According to r2SCAN+SOC, Zr2In2C (R-3m) has a volume of 20.2 Å³/atom.
According to PET-OMAD-S (machine-learned potential), TaTiSi3C5 (Cm) (-1% uniaxial strain along [001]) has a volume of 11.6 Å³/atom.
According to LDA, AsH3 (Ama2) (remark: doubtful: it relaxed to a cell whose proportions differ from the given one's by over 8%) has a volume of 12.6 Å³/atom.
At the PBEsol+D3 level, K3Cl2Br (P-3m1) shows a volume of 31.9 Å³/atom.